DFT results

Compound	Space group	Case	Method	Remark	Result
Si	Fd-3m	ordered alloy with Pb on 1 of 16 Si sites, neutral Si15Pb cell of symmetry F-43m, in tension along [111], other stresses relaxed	r2SCAN	-	length of the most stretched Si–Si bond at 0% tensile strain 2.397 Å; length of the most stretched Si–Si bond at 1% tensile strain 2.414 Å; length of the most stretched Si–Si bond at 2.5% tensile strain 2.442 Å; length of the most stretched Si–Si bond at 5% tensile strain 2.494 Å; length of the most stretched Si–Si bond at 7.5% tensile strain 2.553 Å; length of the most stretched Si–Si bond at 10% tensile strain 2.621 Å
CoSi2	Fm-3m, No. 225	CaF2-type, (100) biaxial tension, equal in-plane strains, zero out-of-plane normal stress	r2SCAN	past the first instability in r2SCAN	length of the most stretched Si–Si bond at 26% biaxial strain 3.347 Å; length of the most stretched Si–Si bond at 28% biaxial strain 3.400 Å; length of the most stretched Si–Si bond at 30% biaxial strain 3.453 Å
WSi2	I4/mmm, No. 139	C11b structure, uniaxial strain perpendicular to (100), in-plane lattice parameters fixed	r2SCAN	past the first instability in r2SCAN	length of the most stretched Si–Si bond at 18% tensile strain 2.834 Å; length of the most stretched Si–Si bond at 21% tensile strain 2.872 Å; length of the most stretched Si–Si bond at 24% tensile strain 2.910 Å; length of the most stretched Si–Si bond at 27% tensile strain 2.949 Å